Within r2SCAN+rVV10, Ag(i) in Mg22SnTe24 (Amm2) is found to have a volume that one added Ag atom takes up of 23.0 Å³ and a change of the cell's net moment with one Ag atom added of 0.00 μB.